Calculated properties

HSE06 ΔSCF on r2SCAN+rVV10 geometries gives a surface Ga atom (bonded to 4 O, and to O of the adsorbate; 2.4 Å below the adsorbate-free surface's top heavy atom) beside intact adsorbed HCOOH on amorphous InGaZnO4 with 6.9 OH per nm² (coverage 0.86 per nm²) (remark: its lab check passed, but had no case like this; one small patch, and a learned potential made the glass; the surface is metastable, as it has a lower form; its calibration, in a metal, may not carry over) a Ga 2p3/2 core-level binding energy (CLBE, from the surface's pre-adsorption vacuum level, aligned to one measured peak) of 1122.51 eV.